First-principles data

Task: estimate the r²SCAN ΔSCF on r²SCAN+rVV10 geometries result for an F atom (bonded to Sn; one of 2 alike) of intact adsorbed SnF4 on (101)-oriented α-cristobalite SiO2 with a single-silanol surface concentration of 4.9 × 10¹⁴ cm⁻² (coverage = 0.61/nm2) (remark: not checked against measurements).
Answer: F 1s BE shift (reference: F attached to Sn in SnF4 vapor) -2.17 eV, initial-state part of BE(F 1s) − BE(1s of Sn-bonded F in SnF4 gas) -1.53 eV and final-state contribution to the F 1s core-level shift relative to F bonded to Sn in gas-phase SnF4 -0.64 eV

Task: estimate the r²SCAN ΔSCF on r²SCAN+rVV10 geometries result for an F atom (in C2F3O2; bonded to C; one of 3 alike) of reacted CF3COOH (split into C2F3O2 (on Hf) and H (on O)) on hydroxylated monoclinic HfO2(-111), with 2.3 terminal OH and 2.3 bridging OH per nm² (coverage 0.76 per nm²) (remark: not checked against measurements; other products may be lower).
Answer: F 1s BE shift (reference: F attached to C in CF3COOH vapor) -1.03 eV, initial-state part of BE(F 1s) − BE(1s of C-bonded F in CF3COOH gas) -0.16 eV and final-state contribution to the F 1s core-level shift relative to F bonded to C in gas-phase CF3COOH -0.87 eV